First-principles data

| compound | symmetry | system | theory | remark | result |
|---|---|---|---|---|---|
| Zr₂Hf₄C₃N₃ | Pmm2, No. 25 | V_{Hf}× (site 4 of 4), 24-atom supercell, elemental reference states | PET-OMat-S (machine-learned potential) | - | E_form 4.8 eV |
| AlTlPo₂(100) surface | I4/mcm, No. 140 | 8.6 Å slab | HSE06 hybrid DFT | - | ionization potential 5.6 eV |
| Au3Ag3Ga | P63/m | (0001) surface, 11.8 Å film | GGA-PBEsol | - | average nearest-neighbor distance ⟨dNN⟩ 2.798 Å; z_max − z_min of the slab's atomic positions 9.554 Å; closest atom–atom distance 2.783 Å |
| Pt₃Co₄(101) surface | I4/mmm, No. 139 | 7.9 Å slab | PET-OMat-S (machine-learned potential) | - | surface energy σ 2.2 J m⁻² |
| Ti₇HfN₈ | Cmmm, No. 65 | - | r2SCAN+SOC | - | density of states N(E) averaged over approximately EF ± 0.4 eV 0.415 states/eV per atom |
| Chevrel-phase Mo₃Te₄ | - | S_{Te} (3-fold site), site fraction 1/16 | GGA-PBEsol | - | energy of substitution -0.7 eV |
| MnCu₂GeSe₄ | Pmn2₁, No. 31 | V_{Ge}×, 32-atom supercell, elemental reference states | r2SCAN+rVV10 | - | E_form 2.2 eV |
| In₂Pd₄La(101) surface | I4/mmm, No. 139 | 13.1 Å slab | MACE-MPA-0 (machine-learned potential) | - | surface energy σ 0.9 J m⁻² |
| Al₂Ta₃C | P4₁32, No. 213 | Si_{C}, site fraction 1/4 | GGA-PBEsol | - | energy of substitution 2.6 eV |
| TiMg₆O₈ | Fm3̄m, No. 225 | Tiᵢ×, 30-atom supercell, elemental reference states | r2SCAN meta-GGA | doubtful | E_form 0.4 eV |
| HfNb4WC4 | P-1 | neutral C vacancy (next to 1 Hf, 3 Nb and 2 W), 30-atom cell, from the pure elements | PET-OMat-S (machine-learned potential) | - | E_form 1.2 eV |
| Ca2Au3InGa4 | P-4m2 | - | PET-OMat-S (machine-learned potential) | - | volume per atom 22 A^3/atom |
| Zn₃Cd₂S₃Se₂ | Imm2, No. 44 | V_{Se}× (next to 4 Zn), 30-atom supercell, elemental reference states | GGA-PBEsol | - | E_form 3.5 eV |
| MoW₃Nb₃Ta | R3m, No. 160 | Hf_{Ta}, site fraction 1/4 | r2SCAN meta-GGA | - | density of states N(E) averaged over approximately EF ± 0.4 eV 0.757 states/eV per atom |
| BiSbIn₆S₁₂ | Pm, No. 6 | - | GGA-PBEsol | - | volume per atom 23 A^3/atom |
| Hg₄MgSTe₄(100) surface | I4̄m2, No. 119 | 6.8 Å slab | HSE06 hybrid DFT | - | average nearest-neighbor distance ⟨dNN⟩ 2.706 Å; z_max − z_min of the slab's atomic positions 5.073 Å; closest atom–atom distance 2.521 Å |
| Ga₄CoIrSc₂(010) surface | Amm2, No. 38 | 8.1 Å slab | PET-OMat-S (machine-learned potential) | - | surface energy σ 1.4 J m⁻² |
| AgAu₂Pd₉ | P4/mmm, No. 123 | V_{Au}×, 24-atom supercell, elemental reference states | r2SCAN+D3(BJ)-ATM | - | E_form 1.7 eV |
| AuTi₄C₂As | P6̄m2, No. 187 | Ag_{Au}, site fraction 1/4 | DFT-LDA | doubtful: it includes the strain energy of another functional's geometry | energy of substitution 0.7 eV |
| HgLi₂SiSe₄(100) surface | I4̄2m, No. 121 | 14.3 Å slab | optB86b-vdW | - | E_vac − E_CBM 4.3 eV |
| Cd₂Th(101̄1) surface | P6/mmm, No. 191 | 10.6 Å slab | r2SCAN meta-GGA | doubtful | density of states N(E) averaged over approximately EF ± 0.2 eV 0.699 states/eV per atom |
| Cs2RbMnO4 | Imm2 | (100) surface, 12.5 Å film | r2SCAN meta-GGA | - | surface energy σ 0.3 J m⁻² |
| AlInSe₃ | Cmc2₁, No. 36 | Se_{Al}×, 30-atom supercell, elemental reference states | r2SCAN+D4 | doubtful: it includes the strain energy of another functional's geometry | E_form 3.8 eV |
| AlGa₂Au₃(001) surface | Pmmn, No. 59 | 15.7 Å slab | r2SCAN+SOC | doubtful: it includes the strain energy of another functional's geometry | surface energy σ 0.8 J m⁻² |